First-principles data

PBEsol run on ordered AgCl0.8Br0.2 in #12 finished: shortest bond length from Br to its first coordination sphere = 2.783 Å, distance from Br to its farthest first-shell neighbor = 2.811 Å
PBE run on Cd2AsBr, 2D slab, +1.6% in-plane uniaxial strain perpendicular to the shortest lattice vector (remark: doubtful: the k-mesh, or the interpolation on it, may be too coarse) finished: shortest bond length from Br to its first coordination sphere = 2.880 Å, in-plane lateral strain = -1.113 %
r2SCAN+rVV10 run on PbBr2 (lead bromide) in #64 finished: shortest bond length from Br to its first coordination sphere = 3.038 Å, distance from Br to its farthest first-shell neighbor = 3.047 Å
r2SCAN+D3(BJ) run on SnBr4 (tin(IV) bromide) in #14 finished: shortest bond length from Br to its first coordination sphere = 2.452 Å, distance from Br to its farthest first-shell neighbor = 2.457 Å